With r²SCAN+D3(BJ), we obtain for CdHgCl4 (C2/m) a formation energy of -1.1 eV/atom.
Calculations on ScGa2AlO6 (R3) (-2.25% biaxial (0001) strain at constant perpendicular cell length) with MS2 yield a hole mass (harmonic mean over directions) of 2.007 m_e.